α-cristobalite SiO2(101) with 4.9 single silanols per nm², reaction O-Ru(EtCp)* + H2O + H2O → O-Ru(OH)* + EtCpH + H2O (co-reactant's ligand exchange; following O-H* + Ru(EtCp)(dmpd) → O-Ru(EtCp)* + Hdmpd; the grafted Ru is bonded to one O and one OH of the surface; dmpd = 2,4-dimethylpentadienyl), 1.63 nm² cell by r2SCAN+rVV10 -> R(H-O) in the transition-state geometry, new bond 1.08 angstrom, R(H-C) in the transition-state geometry, new bond 1.79 angstrom, R(Ru-O) in the transition-state geometry, new bond 2.07 angstrom, transition-state interatomic distance of the O–H bond broken in the reaction, smaller of two values 1.37 angstrom, R(O-H) in the transition-state geometry, longer of the two bonds broken 1.39 angstrom, length of the shortest of 5 scissile Ru–C bonds in the TS geometry 2.11 angstrom